First-principles data

According to r2SCAN, aluminum-site potassium in ordered Ga0.125Al0.875N (space group Cm, No. 8) (an ordered alloy, on the 2a site with 4 N neighbours at a mean 1.90 Å) has a distance from the K atom to its nearest neighbour, N (charge -1) of 2.28 Å, a displacement of the K atom from the lattice site (charge -1) of 0.20 Å, a distance from the K atom to its nearest neighbour, N (charge -2) of 2.37 Å and a displacement of the K atom from the lattice site (charge -2) of 0.13 Å.